- RbLi3TiS4 (P-43m, no. 215): a learned potential, harmonic, on a structure that the potential relaxed and DFT didn't lowest zone-center optical phonon frequency (MLIP, imaginary shown as negative) 94 1/cm, ML-potential frequency of the top Gamma-point phonon excluding the LO shift 493 1/cm, MLIP-predicted frequency of the softest cell-doubling mode (negative for an unstable mode) -9 1/cm, upper limit of the phonon spectrum predicted by an ML potential 514 1/cm
- Er<sub>2</sub>TiS<sub>5</sub> (Pbam): r2SCAN+rVV10 formation energy -2.03 eV per atom